Calculated properties

Formula  Space group  Case  Method  Result  measured
Ti8C4N  R-3m  (0001) surface  r2SCAN meta-GGA  surface energy 2.41 J/m²  -
hexagonal Sr5Nb3O13  P63/m  -  r2SCAN meta-GGA  energy of formation -3.04 eV per atom  -
tetragonal Sm2TlH2  I4/mmm  -  r2SCAN meta-GGA  density 8.95 g/cm³; energy above competing phases -40 meV/atom; states at Fermi level 0.26 per eV per atom  -
hexagonal CaIn2P2  P63/mmc  -  r2SCAN+rVV10  density 4.49 g/cm³; energy above competing phases -68 meV/atom; cohesive energy 3.69 eV/atom  -
monoclinic SnSe3  P21/m  -  r2SCAN+rVV10, at 300 K with vibrations  volume at 300 K with vibrations by r2SCAN 27.82 Å³ per atom  -
orthorhombic K2SrMgSb2  Pmc21  -  phonons at Γ and the response to a field (r2SCAN+rVV10)  static permittivity, as AMSET was given it 12.8; polar phonon's effective energy 19 meV  -
trigonal La3Al4Si6  P-3m1  -  r2SCAN meta-GGA  shear modulus 41 GPa; Young's modulus 105 GPa  -
Hf2Ga  I4/mcm  -  r2SCAN meta-GGA  width of the hyperbolic range of photon energy 0.00 eV; chroma C* 7; lightness L* 70; redness a* 5; yellowness b* -5; least plasma energy over polarisations 3.46 eV  -
marcasite-type iron diphosphide  Pnnm  -  r2SCAN+rVV10  density 5.22 g/cm³; energy above competing phases -43 meV/atom; cohesive energy 4.47 eV/atom  density = 5.12 g/cm³ (X-ray)
rhombohedral Hf5Ga2C3  R-3m  -  r2SCAN meta-GGA  theoretical band gap 0.00 eV  -
rhombohedral Zr2TaC  R-3m  (10-14) slab  r2SCAN meta-GGA  surface energy 1.48 J/m²  -
cubic La3In5O12  Ia-3d  -  r2SCAN meta-GGA  mean lattice thermal conductivity with one isotope of each element at 300 K by the Boltzmann equation in r2SCAN 4.58 W/(m K); share of the heat-carrying phonons' scattering that is by four-phonon collisions at 300 K by the Boltzmann equation in r2SCAN 3.7 %  -
rhombohedral Sc3MgNi4  R-3m  (01-15) slab, no spin  r2SCAN meta-GGA  surface energy 1.59 J/m²  -
Li2CdGeTe4  I-42m  -  r2SCAN meta-GGA  net moment 0.00 μB per atom  -
theta-dinickel silicide  P63/mmc  -  r2SCAN meta-GGA  bulk modulus 228 GPa  Ni2Si (orthorhombic Pbnm, Pnma): bulk modulus = 147 GPa (x-ray diffraction)
tetragonal Ga8SbAs7  P-42m  -  r2SCAN+rVV10  shear modulus 46 GPa; Young's modulus 113 GPa  -
tetragonal SrCu9Ge4  I4/mcm  -  r2SCAN meta-GGA  density 7.87 g/cm³; energy above competing phases -24 meV/atom; cohesive energy 3.91 eV/atom; states at Fermi level 0.18 per eV per atom  -
trigonal Zr3MnOs2  P-3m1  -  r2SCAN, with independent particles  film's extinction coefficient k at 193 nm 2.77; film's refractive index n at 193 nm 1.49; thickness for an optical density of 3 at 193 nm 39 nm  -
α-zinc thioaluminate  -  -  r2SCAN+rVV10  energy of formation -1.22 eV per atom  -
tetragonal Ba4Sn2Bi5  I4/mmm  -  r2SCAN, from the optical spectrum  plasma energy of the free electrons 4.93 eV  -
tetragonal TiPt2Cu  I4/mmm  -  r2SCAN meta-GGA  volume 14.2 Å³ per atom  -
pyrochlore lutetium titanate  -  -  HSE06 hybrid DFT  theoretical band gap 4.43 eV  -
Cu2CoSiO5  C2/m  -  r2SCAN+U  lowest optical vibration at Γ 83 cm⁻¹  -
tetragonal Cs3MnF7  P4/mbm  -  HSE06 hybrid DFT  theoretical band gap 4.28 eV  -